tungstenite (WS2) (space group P63/mmc, no. 194), point defect Gd_{W}, with the pure elements as reservoirs by r2SCAN+rVV10 with HSE06 band edges (remark: not converged with the cell's size; the guest's 4f shell is frozen; not checked against measurements) => ΔH_f (E_F = E_VBM + E_g/2) 0.27 eV, lowest-formation-energy charge state at midgap -1 e
C2H5* → CH3* + CH2* on Rh(111) by rev-vdW-DF2 (remark: this method missed its lab check) => activation energy (E_a) relative to the adsorbed reactant state 0.98 eV
clean molybdenum (110) versus OH-terminated amorphous Ta2O5 (4.7 OH/nm²), initial uptake of MoOCl4 with no inhibitor, precursor at 10 Pa by transition-state theory on optB88-vdW//r2SCAN+rVV10 (no better than guessing on published processes) (remark: r2SCAN+rVV10 missed its lab check on sticking probabilities; first steps on ideal surfaces, not a film's selectivity; one patch of a glass that a learned potential made; the slab has a lower form; this approach missed its lab check on selectivity; uptake on Mo(110) may be too high) => orders of magnitude by which uptake on Mo(110) is faster than on Ta2O5 at 250 °C 0.0, orders of magnitude by which uptake on Mo(110) is faster than on Ta2O5 at 400 °C 0.0, orders of magnitude by which uptake on Mo(110) is faster than on Ta2O5 at 550 °C 0.0
an N vacancy near the interface of Si4O5N2 on Si(001), 0.6 Å into the Si from interface 1, at a site bonded to 3 Si, Fermi level at the VBM of Si, against N2 molecules by HISS (remark: one site in one model; not checked against measurements) => formation energy, charge state +1 2.95 eV, formation energy, charge state -1 3.82 eV
Ga2O3 in the amorphous phase, O atom (neighbours Ga at 1.83 Å (which has 4 O), Ga at 1.87 Å (4 O), Ga at 2.02 Å (6 O); 2.6 Å from the defect) at interstitial H (charge 0; as unbonded H; nearest metals Ga at 2.6 Å, Ga at 2.9 Å, Ga at 2.9 Å, Ga at 2.9 Å and Ga at 3.0 Å) by HSE06 on r2SCAN geometries (remark: a learned potential made the glass; the structure isn't a minimum in HSE06; this form is never the stable one in HSE06) => isotropic component of the ¹⁷O hyperfine tensor -10.7 MHz, principal ¹⁷O HFCC (smallest in magnitude) -4.8 MHz, ¹⁷O hyperfine principal value (intermediate in magnitude) -5.0 MHz, oxygen-17 principal hyperfine parameter A of largest magnitude -22.3 MHz
initially bare wurtzite ZnO(10-10), after replacing 6.0 O per nm² by 2 F each, reaction O(surface) + F2(g) → 2 F(surface) + 1/2 O2(g), 1.34 nm² cell by HSE06//r2SCAN+rVV10 (remark: not checked against measurements) => avg. reaction energy, zero to current coverage -4.89 eV
InGaZnO4 in the amorphous phase, O atom (bonded to 1 In, 1 Ga and 2 Zn; 3.35 Å from the defect) at interstitial H (charge -1; as H on metal; nearest metals Zn at 1.7 Å, Ga at 1.8 Å, Zn at 2.7 Å, Ga at 2.9 Å and Zn at 3.0 Å) by r2SCAN (remark: such values missed their lab check; a learned potential made the glass; usually not the lowest form at this charge) => oxygen-17 quadrupolar coupling C_Q 1.22 MHz, quadrupolar asymmetry parameter η_Q 0.76
bare (111) surface of cubic bixbyite In2O3, C atom (in C2H3O2; bonded to 2 O and C) of reacted acetic acid (split into C2H3O2 (on In) and H (on O)), coverage 0.56 per nm² by HSE06 ΔSCF on r2SCAN+rVV10 geometries (remark: not checked against measurements; other products may be lower; less sure, as electrons probably drifted into a level that the hole pulls down) => ΔBE(C 1s) vs. C bonded to 2 O and C in AcOH(g) -1.27 eV
peroxide center from intrinsic hole trapping (q = +2) in amorphous indium-gallium-zinc oxide with a metal atom ratio of 3:1:2, on atoms within a few Å of an O site at the top of the valence band, originally bonded to Zn at 1.86 Å, Zn at 1.92 Å, Zn at 1.96 Å, Fermi level at the conduction band minimum, against the perfect film by r2SCAN (remark: a learned potential made the glass; not checked against measurements, and a related check on crystals missed; one site in one model; the holes would rather be in the valence band) => formation energy of the defect in the +2 charge state 2.33 eV
dissociation step *CH3C(CH3)CH3 → *CH3CCH3 + *CH3 on the (100) facet of TiN terminated by both N and Ti by rev-vdW-DF2 (remark: not checked against measurements) => reaction energy with each species adsorbed separately 1.27 eV
NH3-covered Cu(111), 0.9 nm² cell by harmonic free energies on rev-vdW-DF2 (remark: rough, and ignores reactions) => equilibrium adsorbate coverage at 200 °C, p(NH3) = 10 Pa 0.0 per nm², equilibrium adsorbate coverage at 300 °C, p(NH3) = 10 Pa 0.0 per nm², equilibrium adsorbate coverage at 400 °C, p(NH3) = 10 Pa 0.0 per nm²
gas-phase reaction Ge2H6 → GeH2(GeH3) + H by CCSD(T)//PBE0-D3(BJ) => bond dissociation enthalpy at 298 K 346.8 kJ mol⁻¹
asymmetric 54.0° grain boundary (-2 -11 8)/(-4 -1 2) (Σ63) in fcc Ir by r2SCAN (remark: a lower structure may exist) => area-normalized excess volume 0.38 Å, nearest-neighbor Ir-Ir distance (shortest) 2.41 Å
PtAl (space group P213) by r2SCAN + defect scattering theory (remark: not checked against measurements; this defect holds the excess only above a site fraction of about 3e-06 at 400 °C; only the initial slope, as a whole at.% may add far less; may not be converged with the cell's size) => ρ_0 per at.% excess Al (dilute limit, Al_Pt antisites) 53.9 μΩ cm
sinoite (Si2N2O), point defect N_{O}, charge +1, spin 1, about Cs symmetry, nucleus: Si with 1 O at 1.62 Å and 3 N at 1.71 to 1.74 Å, 4.17 Å from the atom with the most spin, mean of 2 alike by PBEsol on HSE06 geometries (remark: HSE06, which gave the structure, may spread the hole too far) => site spin magnetisation (Voronoi-cell integration) 0.004 electrons
gas-phase reaction Hf(iPr)4 → HfH(iPr)3 + propene by CCSD(T)//PBE0-D3(BJ) (remark: not checked against measurements) => ΔH_rxn at 298 K 109.0 kJ mol⁻¹
NiAl(110) + 13.0 S/nm² (adsorbed on the bare surface), 0.92 nm² cell by rev-vdW-DF2//r2SCAN+rVV10 (remark: a rebuilt layer, which a real surface needn't reach; r2SCAN+rVV10 missed its lab check on level shifts) => electron work function 5.44 eV, Δφ vs. the unmodified surface 0.55 eV
ZnSe (space group F-43m, no. 216), slip by 1/6[11-2] on the (111) plane, in the glide set, with 2×10²⁰ free holes per cm³ by HSE06 on r2SCAN geometries (remark: not checked against measurements) => unstable stacking-fault energy, relaxed only along the normal 666 mJ/m², γ-surface energy at the full slip vector, atoms relaxed only perpendicular to the slip plane 12.5 mJ/m²
substitutional Al at the Ru site of the Σ5 (210)[001] symmetric tilt grain boundary in CsCl-type RuAl, one antisite atom per 1.19 nm² by PBEsol (remark: not checked against measurements) => Rice-Wang strengthening energy per antisite atom (positive = strengthening, negative = embrittling), antisite atom at its most stable site on either fracture surface -0.67 eV
InGaZnO4 (R3m) with Ti on 6.25% of the Zn sites (7.7×10²⁰ cm⁻³), crystal with Ga and Zn in separate layers, periodic array of neutral dopants, at the undoped r2SCAN lattice, no spin-orbit coupling by TASK on r2SCAN geometries (remark: not checked against measurements) => electron–dopant coupling strength (RMS matrix element × cell volume, Δk = 0.60 Å⁻¹, 1.09 eV from the CB edge) 18 eV Å³
Cu_3 on α-Al2O3(0001) with 15.3 μ-OH per nm² (hydroxylated surface), lowest form found, unreacted with the surface by r2SCAN+rVV10 (remark: this method missed its lab check; may include a change of the surface itself) => dissociation energy for loss of one atom as an isolated adatom 1.01 eV
gas-phase dissociative ionization e⁻ + SnCl3(NEt2) → SnCl2(NEt2) + Cl⁺ + 2 e⁻ by r2SCAN-D4//ωB97X-D3(BJ) (remark: not checked against measurements) => thermochemical threshold at 0 K 16.17 eV
aqueous-phase scission of the silicon–nitrogen bond in Si(OH)3-N(CH3)2 (a molecular model for SiCN) by the OH⁻ ion, 3 further explicit waters, etchant at 1 mol/L, an alternative to the lowest path found, direct path with no adduct by r2SCAN-D4/SMD//B3LYP-D4 (remark: this method missed its lab check; ωB97M-V's Si-N barriers are far below those from measured etch rates) => activation free energy at 25 °C (largest rise from the reactants or any earlier minimum) 59.3 kJ mol⁻¹
van der Waals heterostructure of monolayer HfSe2 on polar monolayer Ga2Se3 (α-In2Se3 structure), 1×1 on 1×1 cells, the polar layer strained to fit, the polar layer's dipole away from HfSe2, which lies on its sixfold side by rev-vdW-DF2 (remark: not checked against measurements) => VB offset (positive when the HfSe2 edge lies above the polar layer's) 0.313 eV, HfSe2 VBM with respect to the vacuum level below the polar layer -4.568 eV, E_CBM(HfSe2) − E_CBM(polar layer) -0.320 eV, E_CBM(HfSe2) − E_vac(below the polar layer) -4.126 eV